Formula	Space group	System	Theory	Remark	Result
BiTaS4	Cmmm	-	AM05	doubtful	density of states within about 0.2 eV of the Fermi energy 0.164 states/eV per atom
Ta3WC2N2	Cm	-1.2% biaxial strain in the (100) plane	GGA-PBE	-	cell volume per atom 10.8 Å^3/atom